First-principles data

| Compound | Symmetry | System | Functional | Remark | Result |
|---|---|---|---|---|---|
| Si5CSn4 | R3m | under biaxial strain of +1% in the (11-20) plane, other dimensions fixed | DFT (r2SCAN) | - | theoretical E_gap 0.00 eV |
| K2CuC2O6 | Fdd2 | pressure: 6 GPa | DFT (PBEsol) | - | highest spin moment of any atom 0.588 μ_B |
| HgZn5S5Se | P3m1 | uniaxially strained by -1.6% along [0001] | M11 | - | strong-absorption onset (α = 10 μm⁻¹) 6.941 eV; reflectance at 589 nm 10.63 %; real refractive index (589 nm) 1.967; Im(ñ) at 589 nm 0.000; real refractive index (193 nm) 2.289; Im(ñ) at 193 nm 0.000 |
| In3Ga4P4As3 | R3m | -1.5% equibiaxial strain in (0001) | hybrid DFT (HSE06) | doubtful: the cell may not be fully relaxed | theoretical E_gap 1.02 eV |